Calculated properties

Calculations on Ho3PON4 (I4/mcm) with DFT (r2SCAN) (remark: has imaginary modes) yield a phonon ω_min (imaginary modes negative) of -123 cm⁻¹, a frequency of the highest phonon mode of 1057 cm⁻¹ and a highest long-wavelength LO phonon frequency ωLO of 1057 cm⁻¹.